Calculated properties

Na8(O2)(PO4)2 (P-1) / GGA-PBEsol / net magnetic moment: 0.00 μB per atom
La2Li2Ge3 (Cmcm, orthorhombic) / GGA-PBE / formation energy: -0.73 eV per atom
AlInZnSe4 (I-4, tetragonal), (100) surface / r2SCAN+rVV10 / semilocal ionisation energy: 6.75 eV / semilocal electron affinity: 4.67 eV
HfCs2O3 (Cmce, orthorhombic) / HSE / formation energy: -2.45 eV per atom
Cs3Ag3I2Br4 (I-4m2), element: Ag, temperature: 600, vacancies: 0 / PET-MAD corrected by r2SCAN+rVV10, by classical dynamics / log tracer diffusion coefficient of Ag (or its upper limit) at 600 K in the perfect crystal: -4.78 log₁₀ of cm²/s / log10 of Ag's ionic conductivity (or its upper limit) at 600 K in the perfect crystal, in dynamics under a potential corrected by DFT: -0.42 S/cm
PdSrP (P2_1/c, monoclinic) / r²SCAN / density: 5.35 g/cm³ / cohesive energy: 4.14 eV/atom
Te–Al in 3 µm of silicon, doped to 1.5e15 cm⁻³ / VASP (PBE, full mesh) / first level above the valence edge: 0.866 eV / last level's depth under the conduction edge: 0.288 eV / log10 of the dark current: -20.0 A/cm²
Be2Th (P6/mmm, hexagonal) / r²SCAN / formation energy: 0.10 eV per atom